Ca2TiSiO6 [Fm-3m]; HSE06; calculated VBM–CBM gap 4.08 eV
monoclinic silver gold aluminum fluoride Ag2AuAlF6 [No. 12]; r2SCAN; stiffness matrix element C46 -5.7 GPa
Sc2Ti2O5S2 [I4/mmm]; r2SCAN; modulus of elasticity in shear 66.1 GPa; E-modulus 174 GPa; Poisson ratio 0.31; ρ_calc 3.64 g/cc; B 156 GPa; universal elastic anisotropy index 0.51
rhombohedral rubidium europium fluoride Rb3EuF6 [No. 166]; HSE06; calculated minimum direct energy gap 5.31 eV
NbFe2Pt [P4/mmm]; r2SCAN; imaginary dielectric function ε2 (interband only) at 3 eV 28; imaginary dielectric function ε2 (interband only) at 5 eV 7.3
tetragonal Pd-Pt-Cu compound PdPtCu [No. 107]; r2SCAN; imaginary dielectric function ε2 (interband only) at 3 eV 9.6; imaginary dielectric function ε2 (interband only) at 5 eV 5.2
tetragonal lanthanum cobalt nickel germanide La2CoNi3Ge4 [No. 115]; r2SCAN; average Bader volume of La 20.4 Å^3; average Bader volume of Co 14.2 Å^3; average Bader volume of Ni 14.7 Å^3; average Bader volume of Ge 18.0 Å^3
rhombohedral rubidium actinium hafnium oxide Rb3Ac3HfO8 [No. 166]; r²SCAN + spin-orbit coupling; valence-band spin splitting 0.00 meV; spin-splitting parameter α of the valence band 0.00 eV Å; spin-orbit-induced spin splitting in the conduction band 0.00 meV; conduction-band spin-splitting coefficient α 0.00 eV Å
monoclinic gold indium silicide Au8In2Si [No. 8]; r2SCAN; unscreened plasma frequency 4.87 eV; RMS Fermi velocity 7.95 ×10⁵ m/s; resistivity–mean free path product (ρλ) 17.8 ×10⁻¹⁶ Ω m²; lowest free-carrier plasma energy 4.54 eV; plasma frequency along the direction where it is highest 5.26 eV; product of resistivity and electron mean free path along the most favourable axis 15.6 ×10⁻¹⁶ Ω m²
monoclinic thallium iron vanadium sulfide TlFeVS3 [No. 11]; r2SCAN; mean Bader effective charge QB of Tl 0.65 e; mean Bader effective charge QB of Fe 0.91 e; mean Bader effective charge QB of V 1.46 e; mean Bader effective charge QB of S -1.01 e
tetragonal Y-Zr-Ru-Ir compound YZrRuIr [No. 99]; r2SCAN; L* (CIELAB colour) 73; CIELAB red-green coordinate a* 5; b* coordinate in CIELAB colour space 6; CIE 1976 a,b chroma 8
tetragonal Ge1 Nb2 Si1 Y2 [No. 99]; r2SCAN; saturation magnetization 0.13 T; DOS spin polarization at EF 36 %